Simulation summary

PBEsol gives AuSnBi [Cm] a mean distance from the Au site to its 6 nearest neighbours of 2.944 Å.
PBEsol gives AuRuNiSi3 [Pm] a mean distance from the Au site to its 6 nearest neighbours of 2.632 Å.